DFT results

We ran r²SCAN+rVV10 with HSE06 band edges on the CsBr (110)/BaSe (100) heterojunction and found that its valence band step from the substrate to the film is -1.54 eV and its conduction band step from the substrate to the film is 1.35 eV.
We ran r²SCAN+rVV10 with HSE06 band edges on the Gd₃BiO₃ (001)/SrMg₂As₂ (0001) heterojunction (remark: 4f levels left out) and found that its valence band step from the substrate to the film is 1.20 eV and its conduction band step from the substrate to the film is -0.04 eV.
When the CdZnTe₂ (112) [zincblende (110)]/Sr₂In₂O₅ (100) heterojunction is calculated with r²SCAN+rVV10 with HSE06 band edges, the valence band step from the substrate to the film is 1.16 eV and the conduction band step from the substrate to the film is 0.40 eV.
When the monoclinic ZrO₂ (111̄)/MgWO₄ (111̄) heterojunction is calculated with r²SCAN+rVV10 with HSE06 band edges, the valence band step from the substrate to the film is 0.87 eV and the conduction band step from the substrate to the film is 1.26 eV.
When F-43m AgI(100) on F-43m CdTe(100), fit 2 is calculated with r²SCAN+rVV10 with HSE06 band edges (remark: not checked against measurements), the valence band step from the substrate to the film is 0.07 eV and the conduction band step from the substrate to the film is 1.06 eV.
We ran r²SCAN+rVV10 with HSE06 band edges on the BaS₃ (100)/Cu₂S (102) heterojunction and found that its valence band step from the substrate to the film is -0.80 eV and its conduction band step from the substrate to the film is 0.33 eV.
We ran r²SCAN+rVV10 with HSE06 band edges on I-42d AgAlSe2(103) on I-42d AgGaSe2(103), fit 4 (remark: not checked against measurements) and found that its valence band step from the substrate to the film is -0.30 eV and its conduction band step from the substrate to the film is 0.62 eV.
We ran r²SCAN+rVV10 with HSE06 band edges on the AgInSe₂ (110)/CdSnAs₂ (110) heterojunction (remark: not checked against measurements) and found that its valence band step from the substrate to the film is -0.53 eV and its conduction band step from the substrate to the film is 0.16 eV.
We ran HSE06 on the ZnSnSb₂ (110)/AgAlTe₂ (110) heterojunction (remark: not checked against measurements) and found that its valence band step from the substrate to the film is 0.89 eV and its conduction band step from the substrate to the film is -0.71 eV.
We ran r²SCAN+rVV10 with HSE06 band edges on the BP (110)/SrMg₂N₂ (0001) heterojunction and found that its valence band step from the substrate to the film is -0.67 eV and its conduction band step from the substrate to the film is -1.67 eV.
When P-4m2 AlInP2(100) [zincblende (110)] on F-43m GaP(110) is calculated with r²SCAN+rVV10 with dielectric-dependent hybrid r²SCAN band edges (remark: not checked against measurements), the valence band step from the substrate to the film is -0.08 eV and the conduction band step from the substrate to the film is -0.01 eV.
When the La₄Ti₃O₁₂ (0001)/KPrTe₂ (0001) heterojunction is calculated with r²SCAN+rVV10 with HSE06 band edges (remark: 4f levels left out), the valence band step from the substrate to the film is -1.62 eV and the conduction band step from the substrate to the film is 1.28 eV.